clean amorphous InGaZnO4 surface, surface In atom (bonded to 4 O, and to Cl of the adsorbate; 1.2 Å below the adsorbate-free surface's top heavy atom) beside intact adsorbed TiCl4, adsorbate coverage of 0.86 per nm² by r²SCAN+rVV10 (remark: one small patch, and a learned potential made the glass) => shortest In–O bond length 1.97 Å, maximum In–O bond length 2.31 Å, In(surface)-Cl(adsorbate) bond distance 2.54 Å